Task: estimate the r²SCAN result for an O atom (bonded to 1 In, 1 Ga and 2 Zn; 3.77 Å from the defect) at an O vacancy holding one H (charge -1; as H on metal; the missing O was bonded to 2 In and 2 Ga; nearest metals Ga at 1.8 Å, Ga at 2.3 Å, In at 2.5 Å, Zn at 3.4 Å and In at 3.5 Å) in InGaZnO4 (amorphous, quench rate = 270 K/ps) (remark: such values missed their lab check; a learned potential made the glass; the structure isn't a minimum in HSE06; it may ionize in a larger cell; metals trap two of the electrons, and in HSE06 such forms are almost never as stable as charge +1; includes a lasting rearrangement of the glass; the sign means little, as η is near 1).
Answer: quadrupole coupling C_Q of ¹⁷O 2.14 MHz and field-gradient asymmetry η 0.97

Q: What does HSE06 on r2SCAN geometries give for an O atom (bonded to 1 In and 3 Zn; 3.68 Å from the defect) at interstitial H (charge -1; as H on metal; nearest metals Zn at 1.7 Å, In at 1.9 Å, In at 2.8 Å, Zn at 3.0 Å and Zn at 3.2 Å) in amorphous phase of In-Ga-Zn-O with 3:1:2 cation stoichiometry (remark: such values missed their lab check; a learned potential made the glass; usually not the lowest form at this charge; includes a lasting rearrangement of the glass; the sign means little, as η is near 1)?
A: The quadrupole coupling C_Q of ¹⁷O is 3.38 MHz.

Task: estimate the HSE06 on r2SCAN geometries result for an O atom (bonded to 3 Ga at 1.81 to 1.88 Å) in amorphous Ga2O3 (defect-free, quenched sample 2) (remark: such values missed their lab check; a learned potential made the glass).
Answer: quadrupole coupling C_Q of ¹⁷O 5.31 MHz

Task: estimate the r²SCAN result for an O atom (bonded to 3 In and 1 Zn; 3.53 Å from the defect) at an O vacancy holding two H (charge 0; as two H on metals; the missing O was bonded to 4 In and 1 Zn; nearest metals Zn at 1.7 Å, In at 2.4 Å, In at 2.6 Å, In at 2.7 Å and In at 2.7 Å) in amorphous In-Zn-O with In:Zn = 5:1 (remark: such values missed their lab check; a learned potential made the glass).
Answer: quadrupole coupling C_Q of ¹⁷O -1.58 MHz and field-gradient asymmetry η 0.76